[DFT-HSE06] galena (PbS) [Fm-3m], interstitial As: distance between As and its nearest neighbor S in the +1 charge state = 2.48 Å, distance between As and its nearest neighbor S in the -1 charge state = 2.19 Å